Simulation summary

* gas-phase dissociative electron attachment e⁻ + GeMe2(CF3) → GeMe(CF3)⁻ + CH3: r2SCAN-D4//ωB97X-D3(BJ) (remark: not checked against measurements) Eth (thermochemical, 0 K) 0.52 eV